Compound & Case & Theory & Remark & Result \\
\hline
gas-phase reaction SiH3OCH(CH2N(CH3)2)(CH3) → Hdmap + SiH2 & Hdmap: 1-dimethylamino-2-propanol & ωB97M-V//PBE0-D3(BJ) in PySCF & this method missed its lab check on main-group barriers; the saddle lies below the separated products & activation enthalpy at 298 K (one step) 266.4 kJ/mol \\
gas-phase reaction SnMe4 + H2S → SnMe3(SH) + CH4 & - & PBE0-D3(BJ) & not checked against measurements; the barrier from the reactants' complex may be much higher & activation enthalpy at 298 K (one step, from separated reactants) 130.9 kJ/mol; activation entropy at 298 K and 1 bar (one step, from separated reactants) -135 J/(mol K) \\
gas-phase reaction SeEt2 + H2O → SeEt(OH) + C2H6 & - & ωB97M-V//PBE0-D3(BJ) & not checked against measurements; the barrier from the reactants' complex may be much higher & activation enthalpy at 298 K (one step, from separated reactants) 356.0 kJ/mol; Gibbs energy of activation at 298 K and 1 bar (one step, from separated reactants) 397 kJ/mol; Gibbs energy of activation at 500 K and 1 bar (one step, from separated reactants) 425 kJ/mol; Gibbs energy of activation at 700 K and 1 bar (one step, from separated reactants) 452 kJ/mol \\
gas-phase abstraction Ru(PhEt)(chd) + H → Ru(cyclo[CH2CHCHCHCHCH])(PhEt) + H2 & PhEt: ethylbenzene, chd: 1,3-cyclohexadiene & PBE0-D3(BJ)//ωB97X-D3(BJ) & the same calculation in ωB97M-V missed its lab check on activation energies & activation enthalpy at 298 K (from separated reactants, doublet path) -2.1 kJ/mol \\
the gas-phase reaction TeH(NCO) → Te + HNCO & - & ωB97M-V//PBE0-D3(BJ) & not checked against measurements; the products need a change of spin & activation enthalpy at 298 K (one step) 170.0 kJ/mol; Gibbs energy of activation at 298 K and 1 bar (one step) 171 kJ/mol; Gibbs energy of activation at 500 K and 1 bar (one step) 171 kJ/mol; Gibbs energy of activation at 700 K and 1 bar (one step) 171 kJ/mol \\
gas-phase reaction Ti(NHtBu)(NMe2)3 → Ti(NH2)(NMe2)3 + Me2C=CH2 & - & CCSD(T)//PBE0-D3(BJ) & not checked against measurements & activation enthalpy at 298 K (one step) 284.9 kJ/mol \\
gas-phase silylation MoO2(acac)2 + SiH4 → MoO2(SiH3)(acac) + Hacac & Hacac: acetylacetone (enol), acac: acetylacetonate & PW6B95-D3(BJ)//ωB97X-D3(BJ) (ωB97X-V for some structures) & not checked against measurements & activation enthalpy at 298 K (from separated reactants, singlet path) 194.1 kJ/mol \\
gas-phase reaction Ga(iPr)3 + H2O → Ga(iPr)2(OH) + C3H8 & - & ωB97M(2)//PBE0-D3(BJ) & not checked against measurements; the barrier from the reactants' complex may be much higher & activation enthalpy at 298 K (one step, from separated reactants) 39.8 kJ/mol \\
gas-phase reaction Ge(NEt2)4 + H2O → Ge(NEt2)3(OH) + HNEt2 & - & ωB97M-V//PBE0-D3(BJ) & not checked against measurements; the barrier from the reactants' complex may be much higher & activation enthalpy at 298 K (one step, from separated reactants) 75.8 kJ/mol; Gibbs energy of activation at 298 K and 1 bar (one step, from separated reactants) 130 kJ/mol; Gibbs energy of activation at 500 K and 1 bar (one step, from separated reactants) 164 kJ/mol; Gibbs energy of activation at 700 K and 1 bar (one step, from separated reactants) 198 kJ/mol \\
gas-phase reaction SbF3 + NH3 → SbF2(NH2) + HF & - & CCSD(T)//PBE0-D3(BJ) & not checked against measurements; the saddle lies below the separated products; the barrier from the reactants' complex may be much higher & activation enthalpy at 298 K (one step, from separated reactants) 32.8 kJ/mol \\
gas-phase reaction Si2H6 + NH3 → SiH2(SiH3)(NH2) + H2 & - & ωB97M(2)//PBE0-D3(BJ) & not checked against measurements; the barrier from the reactants' complex may be much higher & activation enthalpy at 298 K (one step, from separated reactants) 167.9 kJ/mol \\
the gas-phase reaction Rh(tfac)3 + H2 → RhH(tfac)2 + Htfac & tfac: trifluoroacetylacetonato & PBE0-D3(BJ) & not checked against measurements; oxidative addition wasn't searched & activation enthalpy at 298 K (one step, from separated reactants) 150.0 kJ/mol; activation entropy at 298 K and 1 bar (one step, from separated reactants) -109 J/(mol K) \\
gas-phase reaction MoOF4 + Si(OH)(CH3)(OSiH3)2 → MoO(OSi(CH3)(OSiH3)2)F3 + HF & second reactant: a molecular model of a silanol beside a methyl; surface modeled: a low-k organosilicate & PW6B95-D3(BJ)//ωB97X-D3(BJ) (ωB97X-V for some structures) & not checked against measurements & activation enthalpy at 298 K (from separated reactants, singlet path) -2.9 kJ/mol \\
gas-phase reaction PI3 + NH3 → PI2(NH2) + HI & - & CCSD(T)//PBE0-D3(BJ) & not checked against measurements; the barrier from the reactants' complex may be much higher & activation enthalpy at 298 K (one step, from separated reactants) 35.5 kJ/mol \\
the gas-phase addition MoOCl4 + SiH2Cl2 → Mo(SiH2ClO)Cl5 & - & PW6B95-D3(BJ)//ωB97X-D3(BJ) & not checked against measurements & activation enthalpy at 298 K (from separated reactants, singlet path) 92.8 kJ/mol \\
gas-phase reaction BiH2Cl → BiH + HCl & - & ωB97M(2)//ωB97M-V & not checked against measurements; the products need a change of spin & activation enthalpy at 298 K (one step) 144.3 kJ/mol \\